Simulation summary

When InPPd5 (P4/mmm) is calculated with r²SCAN, the ρel-ph (T = 300 K, lowest-resistivity direction) is 9.47 uOhm cm, the electrical resistivity anisotropy ratio (max/min) is 1.59, the electrical resistivity due to phonon scattering at 77 K, calculated with Ziman's formula and the r2SCAN functional is 2.14 uOhm cm, the temperature coefficient of resistivity (TCR) due to electron-phonon scattering at room temperature, calculated with r2SCAN is 0.362 % per K, the Drude momentum relaxation time at room temperature calculated with r²SCAN is 33.2 fs and the Drude plasma frequency calculated with r2SCAN is 3.42 eV.
When Pt5AlP (P4/mmm) is calculated with GGA-PBEsol, the ρel-ph (T = 300 K, lowest-resistivity direction) is 14.90 uOhm cm, the electrical resistivity anisotropy ratio (max/min) is 1.57, the resistivity due to phonon scattering at 77 K, calculated with Ziman's formula is 3.94 uOhm cm, the temperature coefficient of resistivity (TCR) due to electron-phonon scattering at room temperature is 0.35 % per K, the Drude transport lifetime τtr at room temperature is 27.6 fs and the Drude plasma frequency ωp from PBEsol is 3.00 eV.
When BClZr2 (P6_3/mmc) is calculated with GGA-PBEsol, the ρel-ph (T = 300 K, lowest-resistivity direction) is 19.61 uOhm cm, the electrical resistivity anisotropy ratio (max/min) is 1.79, the resistivity due to phonon scattering at 77 K, calculated with Ziman's formula is 2.59 uOhm cm, the temperature coefficient of resistivity (TCR) due to electron-phonon scattering at room temperature is 0.40 % per K, the Drude transport lifetime τtr at room temperature is 21.5 fs and the Drude plasma frequency ωp from PBEsol is 3.14 eV.
We ran GGA-PBEsol on L10 CdPt and found that its ρel-ph (T = 300 K, lowest-resistivity direction) is 2.57 uOhm cm, its electrical resistivity anisotropy ratio (max/min) is 1.70, its resistivity due to phonon scattering at 77 K, calculated with Ziman's formula is 0.74 uOhm cm, its temperature coefficient of resistivity (TCR) due to electron-phonon scattering at room temperature is 0.34 % per K, its Drude transport lifetime τtr at room temperature is 26.8 fs and its Drude plasma frequency ωp from PBEsol is 7.17 eV.
When CoSb2Zr6 (P-62m) is calculated with GGA-PBEsol, the ρel-ph (T = 300 K, lowest-resistivity direction) is 24.20 uOhm cm, the electrical resistivity anisotropy ratio (max/min) is 4.25, the resistivity due to phonon scattering at 77 K, calculated with Ziman's formula is 8.16 uOhm cm, the temperature coefficient of resistivity (TCR) due to electron-phonon scattering at room temperature is 0.36 % per K, the Drude transport lifetime τtr at room temperature is 9.6 fs and the Drude plasma frequency ωp from PBEsol is 3.21 eV.
When P2Rh2Sr (I4/mmm) is calculated with GGA-PBEsol, the ρel-ph (T = 300 K, lowest-resistivity direction) is 33.75 uOhm cm, the electrical resistivity anisotropy ratio (max/min) is 1.02 and the 300 K nanowire resistivity for a square cross section 8 nm on a side is 46.3 uOhm cm.
We ran GGA-PBEsol on B2Nb2Ti (P4/mbm) and found that its ρel-ph (T = 300 K, lowest-resistivity direction) is 19.40 uOhm cm, its electrical resistivity anisotropy ratio (max/min) is 1.01, its resistivity due to phonon scattering at 77 K, calculated with Ziman's formula is 1.46 uOhm cm, its temperature coefficient of resistivity (TCR) due to electron-phonon scattering at room temperature is 0.43 % per K, its Drude transport lifetime τtr at room temperature is 12.3 fs and its Drude plasma frequency ωp from PBEsol is 4.50 eV.
We ran GGA-PBEsol on HgKPd3S2 (R-3m) and found that its ρel-ph (T = 300 K, lowest-resistivity direction) is 5.58 uOhm cm, its electrical resistivity anisotropy ratio (max/min) is 82.21 and its 300 K nanowire resistivity for a square cross section 8 nm on a side is 12.3 uOhm cm.
When La2PI2 (P-3m1) is calculated with GGA-PBEsol, the ρel-ph (T = 300 K, lowest-resistivity direction) is 28.08 uOhm cm, the electrical resistivity anisotropy ratio (max/min) is 43.13 and the 300 K nanowire resistivity for a square cross section 8 nm on a side is 46.3 uOhm cm.
We ran r²SCAN on GeLi2Zn (P6_3/mmc) and found that its ρel-ph (T = 300 K, lowest-resistivity direction) is 20.21 uOhm cm, its electrical resistivity anisotropy ratio (max/min) is 4.81, its electrical resistivity due to phonon scattering at 77 K, calculated with Ziman's formula and the r2SCAN functional is 3.92 uOhm cm, its temperature coefficient of resistivity (TCR) due to electron-phonon scattering at room temperature, calculated with r2SCAN is 0.38 % per K, its Drude momentum relaxation time at room temperature calculated with r²SCAN is 24.1 fs and its Drude plasma frequency calculated with r2SCAN is 2.72 eV.
We ran GGA-PBEsol on Ag5Pd4Pr (P4/mmm) and found that its ρel-ph (T = 300 K, lowest-resistivity direction) is 7.24 uOhm cm, its electrical resistivity anisotropy ratio (max/min) is 2.67, its resistivity due to phonon scattering at 77 K, calculated with Ziman's formula is 1.72 uOhm cm, its temperature coefficient of resistivity (TCR) due to electron-phonon scattering at room temperature is 0.35 % per K, its Drude transport lifetime τtr at room temperature is 32.3 fs and its Drude plasma frequency ωp from PBEsol is 4.07 eV.
We ran GGA-PBEsol on CaCu2Si2 (I4/mmm) and found that its ρel-ph (T = 300 K, lowest-resistivity direction) is 6.67 uOhm cm, its electrical resistivity anisotropy ratio (max/min) is 1.45 and its 300 K nanowire resistivity for a square cross section 8 nm on a side is 16.7 uOhm cm.
We ran r²SCAN on TiB (Cmcm) and found that its ρel-ph (T = 300 K, lowest-resistivity direction) is 8.86 uOhm cm, its electrical resistivity anisotropy ratio (max/min) is 2.85, its electrical resistivity due to phonon scattering at 77 K, calculated with Ziman's formula and the r2SCAN functional is 0.66 uOhm cm, its temperature coefficient of resistivity (TCR) due to electron-phonon scattering at room temperature, calculated with r2SCAN is 0.47 % per K, its Drude momentum relaxation time at room temperature calculated with r²SCAN is 14.7 fs and its Drude plasma frequency calculated with r2SCAN is 4.72 eV.
When YPd5P (P4/mmm) is calculated with GGA-PBEsol, the ρel-ph (T = 300 K, lowest-resistivity direction) is 18.31 uOhm cm, the electrical resistivity anisotropy ratio (max/min) is 1.56, the resistivity due to phonon scattering at 77 K, calculated with Ziman's formula is 3.69 uOhm cm, the temperature coefficient of resistivity (TCR) due to electron-phonon scattering at room temperature is 0.37 % per K, the Drude transport lifetime τtr at room temperature is 20.9 fs and the Drude plasma frequency ωp from PBEsol is 3.12 eV.
When InPt2Sb (P-6m2) is calculated with r²SCAN, the ρel-ph (T = 300 K, lowest-resistivity direction) is 7.67 uOhm cm, the electrical resistivity anisotropy ratio (max/min) is 3.09, the electrical resistivity due to phonon scattering at 77 K, calculated with Ziman's formula and the r2SCAN functional is 2.04 uOhm cm, the temperature coefficient of resistivity (TCR) due to electron-phonon scattering at room temperature, calculated with r2SCAN is 0.345 % per K, the Drude momentum relaxation time at room temperature calculated with r²SCAN is 11.3 fs and the Drude plasma frequency calculated with r2SCAN is 6.61 eV.
We ran GGA-PBEsol on CaH3Rh (Pm-3m) and found that its ρel-ph (T = 300 K, lowest-resistivity direction) is 2.19 uOhm cm, its electrical resistivity anisotropy ratio (max/min) is 1.00, its resistivity due to phonon scattering at 77 K, calculated with Ziman's formula is 0.16 uOhm cm, its temperature coefficient of resistivity (TCR) due to electron-phonon scattering at room temperature is 0.671 % per K, its Drude transport lifetime τtr at room temperature is 59.0 fs and its Drude plasma frequency ωp from PBEsol is 6.15 eV.